| compound | case | functional | remark | result |
|---|---|---|---|---|
| interstitial F in non-crystalline InGaZnO4 | charge: -1, species: fluoride, F neighbors: Ga 1.92 Å, Zn 2.12 Å | r2SCAN | a learned potential made the glass | wavenumber of the highest harmonic normal mode of the defect in a frozen host 429 cm-1; Bader partial charge on that fluorine -0.80 e |
| O-site F dopant in amorphous InGaZnO (In/Ga/Zn = 2/2/1) | charge -1, as a fluoride ion, with two electrons trapped near it, with F bonded to Ga at 1.81 Å, In at 2.63 Å | r2SCAN | a learned potential made the glass; in a larger cell the conduction band may take its electrons | wavenumber of the highest harmonic normal mode of the defect in a frozen host 489 cm-1; Bader partial charge on that fluorine -0.81 e |
| interstitial F in amorphous Ga-Zn oxide (Ga:Zn = 2:1) | charge -1, as a fluoride ion, with F bonded to Ga at 1.87 Å | r2SCAN | a learned potential made the glass | wavenumber of the highest harmonic normal mode of the defect in a frozen host 438 cm-1; Bader partial charge on that fluorine -0.80 e |
| F on O's site in amorphous Ga2O3 | charge -1, as a fluoride ion, with two electrons trapped near it, with F bonded to Ga at 1.80 Å | r2SCAN | a learned potential made the glass; the ion has left its site, so it's more like an interstitial near a neutral vacancy | wavenumber of the highest harmonic normal mode of the defect in a frozen host 528 cm-1; Bader partial charge on that fluorine -0.78 e |
| O_i in a-In-Ga-Zn-O (In:Ga:Zn = 1:3:2) | charge -2, as an oxide ion, with O bonded to Zn at 1.85 Å, Ga at 1.86 Å, In at 2.17 Å | r2SCAN | a learned potential made the glass | wavenumber of the highest harmonic normal mode of the defect in a frozen host 684 cm-1; Bader partial charge on that oxygen -1.29 e |
| N on O's site in amorphous In-Ga-Zn oxide (In:Ga:Zn = 5:1:6) | charge -1, as a nitride ion, with N bonded to In at 2.17 Å, In at 2.23 Å, In at 2.24 Å, In at 2.30 Å | r2SCAN | a learned potential made the glass | wavenumber of the highest harmonic normal mode of the defect in a frozen host 578 cm-1; Bader partial charge on that nitrogen -1.56 e |
| one added water molecule (whole or as two hydroxyls) in amorphous Ga-Zn oxide (Ga:Zn = 1:5) | charge 0, as two hydroxyls, with O bonded to Zn at 2.01 Å, Zn at 2.05 Å, Zn at 2.09 Å, and O bonded to Ga at 1.94 Å, Zn at 2.07 Å, Zn at 2.12 Å | r2SCAN | a learned potential made the glass | wavenumber of the highest harmonic normal mode of the defect in a frozen host 3279 cm-1; mean Bader atomic charge QB of the specified O atoms -1.31 e |
| O-site N dopant in amorphous InGaZnO (In/Ga/Zn = 4/1/1) | charge -1, as a nitride ion, with N bonded to In at 2.07 Å, In at 2.09 Å, In at 2.11 Å | r2SCAN | a learned potential made the glass; in a larger cell the conduction band may take its electrons | wavenumber of the highest harmonic normal mode of the defect in a frozen host 696 cm-1; Bader partial charge on that nitrogen -1.51 e |
| F on O's site in amorphous Ga-Zn oxide (Ga:Zn = 5:1) | charge -1, as a fluoride ion, with two electrons trapped near it, with F bonded to Ga at 1.93 Å, Zn at 2.03 Å, Ga at 2.30 Å | r2SCAN | a learned potential made the glass | wavenumber of the highest harmonic normal mode of the defect in a frozen host 445 cm-1; Bader partial charge on that fluorine -0.81 e |
| one added water molecule (whole or as two hydroxyls) in amorphous In2O3 | charge 0, as two hydroxyls, with O bonded to In at 2.20 Å, In at 2.23 Å, and O bonded to In at 2.20 Å, In at 2.35 Å, In at 2.42 Å | r2SCAN | a learned potential made the glass | wavenumber of the highest harmonic normal mode of the defect in a frozen host 3706 cm-1; mean Bader atomic charge QB of the specified O atoms -1.27 e |
| O_i in a-In-Ga-Zn-O (In:Ga:Zn = 4:2:3) | charge -2, as an oxide ion, with O bonded to Zn at 1.89 Å, In at 2.10 Å, In at 2.13 Å | r2SCAN | a learned potential made the glass | wavenumber of the highest harmonic normal mode of the defect in a frozen host 574 cm-1; Bader partial charge on that oxygen -1.25 e |
| chlorine incorporated in place of oxygen in an amorphous In-Zn-O network (In-to-Zn ratio of 2 to 1) | charge -1, as a chloride ion, with two electrons trapped near it, with Cl bonded to In at 2.71 Å, Zn at 2.73 Å, In at 2.80 Å | r2SCAN | a learned potential made the glass; the ion has left its site, so it's more like an interstitial near a neutral vacancy; in a larger cell the conduction band may take its electrons | wavenumber of the highest harmonic normal mode of the defect in a frozen host 209 cm-1; Bader partial charge on that chlorine -0.71 e |
| Cl_i in a-In-Ga-Zn-O (In:Ga:Zn = 5:1:3) | charge -1, as a chloride ion, with Cl bonded to Zn at 2.49 Å, Zn at 2.72 Å, In at 2.74 Å | r2SCAN | a learned potential made the glass | wavenumber of the highest harmonic normal mode of the defect in a frozen host 243 cm-1; Bader partial charge on that chlorine -0.70 e |
| O-site F dopant in amorphous InGaZnO (In/Ga/Zn = 3/1/1) | charge +1, as a fluoride ion, with F bonded to Ga at 1.92 Å, Ga at 2.25 Å, In at 2.57 Å | r2SCAN | a learned potential made the glass | wavenumber of the highest harmonic normal mode of the defect in a frozen host 374 cm-1; Bader partial charge on that fluorine -0.79 e |
| one added water molecule (whole or as two hydroxyls) in amorphous In-Ga-Zn oxide (In:Ga:Zn = 3:2:1) | charge 0, as two hydroxyls, with O bonded to Zn at 2.08 Å, In at 2.13 Å, In at 2.25 Å, and O bonded to In at 2.13 Å, In at 2.46 Å | r2SCAN | a learned potential made the glass | wavenumber of the highest harmonic normal mode of the defect in a frozen host 3750 cm-1; mean Bader atomic charge QB of the specified O atoms -1.28 e |
| O-site F dopant in amorphous InGaZnO (In/Ga/Zn = 2/1/3) | charge -1, as a fluoride ion, with two electrons trapped near it, with F bonded to Zn at 1.98 Å, Zn at 2.05 Å, Zn at 2.25 Å | r2SCAN | a learned potential made the glass; in a larger cell the conduction band may take its electrons | wavenumber of the highest harmonic normal mode of the defect in a frozen host 354 cm-1; Bader partial charge on that fluorine -0.79 e |
| interstitial F in amorphous In-Ga oxide (In:Ga = 1:2) | charge -1, as a fluoride ion, with F bonded to In at 2.10 Å, In at 2.10 Å | r2SCAN | a learned potential made the glass | wavenumber of the highest harmonic normal mode of the defect in a frozen host 475 cm-1; Bader partial charge on that fluorine -0.78 e |
| chlorine incorporated in place of oxygen in an amorphous In-Ga-O network (In-to-Ga ratio of 2 to 1) | charge +1, as a chloride ion, with Cl bonded to Ga at 2.25 Å, Ga at 2.30 Å | r2SCAN | a learned potential made the glass | wavenumber of the highest harmonic normal mode of the defect in a frozen host 314 cm-1; Bader partial charge on that chlorine -0.61 e |
| O-site N dopant in amorphous InGaZnO (In/Ga/Zn = 2/1/1) | charge -1, as a nitride ion, with N bonded to Ga at 1.87 Å, Ga at 1.92 Å, In at 2.14 Å, In at 2.31 Å | r2SCAN | a learned potential made the glass | wavenumber of the highest harmonic normal mode of the defect in a frozen host 724 cm-1; Bader partial charge on that nitrogen -1.60 e |
| O_i in a-In-Ga-Zn-O (In:Ga:Zn = 2:1:2) | charge -2, as an oxide ion, with O bonded to Zn at 1.96 Å, In at 2.11 Å, In at 2.19 Å, Zn at 2.49 Å | r2SCAN | a learned potential made the glass | wavenumber of the highest harmonic normal mode of the defect in a frozen host 544 cm-1; Bader partial charge on that oxygen -1.30 e |
| F on O's site in amorphous In-Ga-Zn oxide (In:Ga:Zn = 1:3:6) | charge -1, as a fluoride ion, with two electrons trapped near it, with F bonded to Zn at 1.92 Å, Zn at 2.03 Å | r2SCAN | a learned potential made the glass; in a larger cell the conduction band may take its electrons; the ion has left its site, so it's more like an interstitial near a neutral vacancy | wavenumber of the highest harmonic normal mode of the defect in a frozen host 399 cm-1; Bader partial charge on that fluorine -0.79 e |
| Cl_i in a-In-Ga-Zn-O (In:Ga:Zn = 1:1:2) | charge -1, as a chloride ion, with Cl bonded to Zn at 2.37 Å, In at 2.68 Å | r2SCAN | a learned potential made the glass | wavenumber of the highest harmonic normal mode of the defect in a frozen host 228 cm-1; Bader partial charge on that chlorine -0.68 e |
| interstitial O in amorphous In-Zn oxide (In:Zn = 1:3) | charge -2, as an oxide ion, with O bonded to Zn at 1.97 Å, In at 2.11 Å, In at 2.11 Å, Zn at 2.33 Å | r2SCAN | a learned potential made the glass | wavenumber of the highest harmonic normal mode of the defect in a frozen host 539 cm-1; Bader partial charge on that oxygen -1.27 e |
| chlorine incorporated in place of oxygen in an amorphous In-Ga-O network (In-to-Ga ratio of 3 to 1) | charge -1, as a chloride ion, with two electrons trapped near it, with Cl bonded to Ga at 2.49 Å | r2SCAN | a learned potential made the glass; the ion has left its site, so it's more like an interstitial near a neutral vacancy; in a larger cell the conduction band may take its electrons | wavenumber of the highest harmonic normal mode of the defect in a frozen host 224 cm-1; Bader partial charge on that chlorine -0.70 e |